When Rb2In2As2O (C2/m) is calculated with r2SCAN+rVV10, the lowest phonon frequency ω_min across Γ (acoustic modes excluded) and the cell-doubling q-points in vdW-inclusive r2SCAN is 28 1/cm.